{"formula": "MoWSe4", "sg": "P-6m2", "case": "neutral H interstitial, 24-atom cell", "xc": "vdW-DF", "remark": "doubtful", "total magnetization of the cell [μ_B]": 0.306, "maximum site-projected spin moment [μ_B]": 0.065}
{"formula": "TiTaSi₂", "sg": "Immm", "xc": "PW91", "remark": "doubtful: it includes the strain energy of another functional's geometry", "formation energy per atom [eV atom⁻¹]": -0.4}
{"formula": "(11-20)-oriented HfNbCN surface", "sg": "P-6m2", "case": "5.6 Å slab", "xc": "DFT (PBEsol)", "average nearest-neighbor distance ⟨dNN⟩ [angstrom]": 2.100, "geometric slab thickness excluding atomic radii [angstrom]": 3.966, "shortest nearest-neighbor distance [angstrom]": 2.086}
{"formula": "KNaAl2Te4", "sg": "I422", "xc": "rev-vdW-DF2", "calculated E_gap [eV]": 1.4}
{"formula": "FeCoB2", "sg": "Pmn21", "case": "(100) surface, 6.0 Å film", "xc": "DFT (PBEsol)", "work function φ [eV]": 5.1}
{"formula": "Zr2CN", "sg": "R-3m", "case": "(10-10) surface, 5.6 Å film", "xc": "DFT (PBEsol)", "average nearest-neighbor distance ⟨dNN⟩ [angstrom]": 2.095, "geometric slab thickness excluding atomic radii [angstrom]": 4.270, "shortest nearest-neighbor distance [angstrom]": 2.056}
{"formula": "Ga₃AsSb₂", "sg": "P3m1", "case": "neutral Ga vacancy (next to 4 Sb), relative to the pure elements, supercell of 24 atoms", "xc": "DFT (PBE)", "formation energy [eV]": 2.0}
{"formula": "(001)-oriented B-tantala surface", "case": "10.7 Å slab", "xc": "r2SCAN meta-GGA", "surface formation energy [J m⁻²]": 1.8}
{"formula": "Fe2SbAsS2", "sg": "P-1", "case": "(010) surface, 5.4 Å film", "xc": "DFT (PBEsol)", "remark": "doubtful", "work function φ [eV]": 4.5}
{"formula": "ordered Be₅Hf₀.₅Zr₀.₅", "sg": "P6/mmm", "xc": "r2SCAN meta-GGA", "volume [Å³ per atom]": 10}
{"formula": "ordered Hf₀.₃₇₅Zr₀.₆₂₅N", "sg": "P-6m2", "xc": "DFT (PBE)", "N(E) within ~0.4 eV of EF [states/eV per atom]": 0.248}
{"formula": "ZrTiN2", "sg": "Pmmn", "xc": "DFT (PBE)", "formation energy per atom [eV atom⁻¹]": -1.6}